First-principles data

| Formula | Symmetry | System | Method | Result |
|---|---|---|---|---|
| Au5 Sr1 | P6/mmm | (0001) facet, SrAu$_2$ termination above 3 Au and, on the other side, 3 Au termination above SrAu$_2$ | r2SCAN | mean surface energy 0.90 J/m²; mean tensile surface stress averaged over directions 1.6 N/m |
| Na1 Nb3 O8 | Ibam | (110) facet, O termination above O and 2 O and, on the other side, 2 O termination above O and Na$_2$Nb$_2$ | r2SCAN | mean surface energy 1.10 J/m²; filled surface states above valence top 0.44 eV; mean tensile surface stress averaged over directions 2.7 N/m |
| Ni4 P4 Ti3 | Pm | (001) facet, a half layer of P termination above Ni, Ni, P and Ti and, on the other side, a half layer of P termination above Ti | r2SCAN | mean surface energy 1.92 J/m²; mean tensile surface stress averaged over directions 0.6 N/m |
| BiPd2O4 | P-1 | (100) surface, ending in O over BiO and, on the other side, ending in O over O and 3 Pd | r2SCAN | mean surface energy 0.88 J/m²; mean tensile surface stress averaged over directions 1.3 N/m |
| Zr2Co | I4/mcm | (110) surface, ending in 2 Zr over Zr and, on the other side, ending in Zr over 2 Co | r2SCAN | mean surface energy 1.94 J/m²; mean tensile surface stress averaged over directions 1.5 N/m |
| beta'-Mo$_9$O$_{26}$ | - | (100) facet, MoO$_2$ termination above O and, on the other side, O termination above Mo | r2SCAN | mean surface energy 1.03 J/m²; mean tensile surface stress averaged over directions -0.1 N/m |
| spinel FeRh$_2$S$_4$ | - | (111) facet, Rh termination above Fe and, on the other side, Fe termination above 3 S | r2SCAN | mean surface energy 1.00 J/m²; mean tensile surface stress averaged over directions -0.1 N/m |
| YNiC2 | Amm2 | (011) surface, ending in half a plane of Y over C and, on the other side, ending in half a plane of Y over Ni | r2SCAN | mean surface energy 2.15 J/m²; mean tensile surface stress averaged over directions 0.1 N/m |
| Ag1 Ba2 In4 Pd3 | P$\bar{4}$m2 | (100) facet, BaPdAgIn$_2$ termination above BaPd$_2$In$_2$ and, on the other side, BaPd$_2$In$_2$ termination above BaPdAgIn$_2$ | r2SCAN | mean surface energy 0.74 J/m²; mean tensile surface stress averaged over directions 0.5 N/m |
| Ba4 Nb3 O12 | P6$_3$mc | (10$\bar{1}$0) facet, a half layer of O termination above Ba$_3$Nb$_2$O$_3$ and, on the other side, a half layer of O termination above Ba$_2$Nb$_2$O$_2$ | r2SCAN | mean surface energy 0.72 J/m²; mean tensile surface stress averaged over directions -0.1 N/m |
| Al3 Co1 Ta2 | R$\bar{3}$m | (01$\bar{1}$2) facet, a half layer of Ta termination above CoAl and, on the other side, a half layer of Ta termination above 2 Al | r2SCAN | mean surface energy 2.61 J/m²; mean tensile surface stress averaged over directions 2.1 N/m |
| Sc3ZrO | Cm | (110) surface, ending in half a plane of Sc over ScZr and, on the other side, ending in half a plane of Sc over O | r2SCAN | mean surface energy 1.49 J/m²; mean tensile surface stress averaged over directions 0.7 N/m |
| Al8 Ni4 Y1 | I4/mmm | (110) facet, YNi$_2$ termination above 2 Al and, on the other side, 2 Al termination above 2 Al and 2 Ni | r2SCAN | mean surface energy 2.00 J/m²; mean tensile surface stress averaged over directions 1.5 N/m |
| Ca1 Sn5 Sr2 | Cmcm | (001) facet, a half layer of Sn termination above 2 Sr and, on the other side, a half layer of Sn termination above CaSn$_3$ | r2SCAN | mean surface energy 0.63 J/m²; mean tensile surface stress averaged over directions 0.6 N/m |
| Sc6In2O | Fm-3m | (100) surface, ending in Sc2In2 over Sc4O and, on the other side, ending in Sc4O over Sc2In2 | r2SCAN | mean surface energy 1.26 J/m²; mean tensile surface stress averaged over directions 1.6 N/m |
| O4 Pd3 Sr1 | Pm$\bar{3}$n | (110) facet, SrO$_2$ termination above Pd and, on the other side, Pd termination above PdO$_2$ | r2SCAN | mean surface energy 1.72 J/m²; mean tensile surface stress averaged over directions 1.9 N/m |